DFT results

At the r2SCAN level, Tm2Co7B3 (P6/mmm) shows a worst-axis ρ_0λ of 31.1 ×10⁻¹⁶ Ω m² and a transport spin polarization P_t of 25 %. At the r2SCAN level, Y3PdSi2 (Pnma) shows a worst-axis ρ_0λ of 96.0 ×10⁻¹⁶ Ω m². At the r2SCAN level, Y2MgFe (P4/mmm, No. 123) shows a worst-axis ρ_0λ of 27.0 ×10⁻¹⁶ Ω m² and a transport spin polarization P_t of 62 %. At the r2SCAN level, Ni3Pd5 (Cmmm, No. 65) shows a worst-axis ρ_0λ of 11.4 ×10⁻¹⁶ Ω m² and a transport spin polarization P_t of 53 %.